Calculated properties

Task: estimate the r²SCAN result for YbRbO₂ (R-3m, rhombohedral) (600 K).
Answer: median free path ℓ of the phonons that carry heat 9.0 nm, median phonon group velocity (heat-carrying modes) 2.3 km s⁻¹ and median phonon lifetime (heat-carrying modes) 4.1 ps

Task: estimate the r²SCAN result for NaNbO3 (R3c) (at 600 K).
Answer: median free path ℓ of the phonons that carry heat 3.0 nm, median phonon group velocity (heat-carrying modes) 3.1 km s⁻¹ and median phonon lifetime (heat-carrying modes) 1.0 ps

Task: estimate the r²SCAN result for lithium calcium aluminum fluoride (LiCAF) (300 K).
Answer: median free path ℓ of the phonons that carry heat 22 nm, median phonon group velocity (heat-carrying modes) 3.4 km s⁻¹ and median phonon lifetime (heat-carrying modes) 4.8 ps

Q: What does r²SCAN+U+rVV10 give for VO(OH)2 (C2/c) (at 300 K)?
A: The median free path ℓ of the phonons that carry heat is 32 nm, the median phonon group velocity (heat-carrying modes) is 3.8 km s⁻¹ and the median phonon lifetime (heat-carrying modes) is 8.2 ps.

Q: What does r²SCAN+rVV10 give for tungsten ditelluride (R3m, rhombohedral) (300 K)?
A: The median free path ℓ of the phonons that carry heat is 110 nm, the median phonon group velocity (heat-carrying modes) is 2.1 km s⁻¹ and the median phonon lifetime (heat-carrying modes) is 46 ps.

Task: estimate the r²SCAN+rVV10 result for PaSc₃Tl₃S₈ (R-3m, rhombohedral) (300 K).
Answer: median free path ℓ of the phonons that carry heat 7.7 nm, median phonon group velocity (heat-carrying modes) 1.6 km s⁻¹ and median phonon lifetime (heat-carrying modes) 5.4 ps

Task: estimate the r²SCAN+rVV10 result for palladium disulfide (C2/m, monoclinic) (300 K).
Answer: median free path ℓ of the phonons that carry heat 43 nm, median phonon group velocity (heat-carrying modes) 2.6 km s⁻¹ and median phonon lifetime (heat-carrying modes) 13 ps

Task: estimate the r²SCAN result for Hf₅Ge₃ (P6₃/mcm, hexagonal) (300 K).
Answer: median free path ℓ of the phonons that carry heat 64 nm, median phonon group velocity (heat-carrying modes) 2.4 km s⁻¹ and median phonon lifetime (heat-carrying modes) 28 ps